Computed values

Calculations on the F-43m GaP host with silicon incorporated at 1.56% of the gallium lattice positions (3.9×10²⁰ cm⁻³) (periodically doped with neutral impurities, r2SCAN cell parameters from before doping, excluding SOC) with TASK on r2SCAN geometries (remark: the same calculation in HSE06 missed its lab check) yield an optical effective mass (undoped host with as many electrons in rigid bands) of 0.356 m_e and a unscreened plasma energy (undoped host with as many electrons in rigid bands) of 1.22 eV. Calculations on gaseous Co(C2Me2)(CO)(NO) (name: (2-butyne)(carbonyl)(nitrosyl)cobalt) with binary-encounter-Bethe (BEB) theory on Hartree-Fock orbitals with an ωB97M-V threshold (remark: not checked against measurements; its ionization threshold is unsure; spin-contaminated) yield a total electron-impact ionization cross section at 8 eV of 0.0262 Å² and a total electron-impact ionization cross section at 10 eV of 0.243 Å². With r2SCAN+rVV10, we obtain for the reaction Co* + DME(g) → Co(DME)* (DME = 1,2-dimethoxyethane) at the added Co atom (originally bonded to 4 Cl) on CoCl₂(10-14) with an extra CoCl₂ formula unit (cell area 1.49 nm²) (remark: not checked against measurements) a reaction energy of the ligand's uptake of -1.88 eV. With RPBE//rev-vdW-DF2, we obtain for (CH₃)₃CNH₂* → CH₃C(CH₂)(CH₃)NH₂* + H* on Ru(0001) at a DMBD precoverage of 1.3 nm⁻² (1.59 nm² cell, dmbd: 2,3-dimethylbutadiene) (remark: the clean surface's cell may differ in width) an energy of the transition state less that on the clean surface, both relative to the gas of 0.26 eV.